DD-RSH-CAM run on ZrSiO4 (space group I41/amd, no. 141), Bi at the Si position (remark: this method missed its lab check on levels) finished: emission linewidth at 300 K for electron capture by the 0 charge state = 0.76 eV
DD-RSH-CAM run on Al2SbAs (space group P-4m2, no. 115), Cu at the Al position, ordered phase of the alloy (remark: this method missed its lab check on levels) finished: emission linewidth at 300 K for electron capture by the -1 charge state = 0.23 eV
DFT-HSE06 run on MgZnSe2 (space group P-4m2), interstitial W, an ordered alloy (remark: a lower state may be missing; this method missed its lab check on levels) finished: emission bandwidth at 300 K for hole capture by a center of charge +1 = 0.34 eV
DFT-HSE06 run on InAl3As4 (space group P-43m, no. 215), Ir at the Al position, ordered phase of the alloy finished: emission bandwidth at 300 K for hole capture by a center of charge -1 = 0.23 eV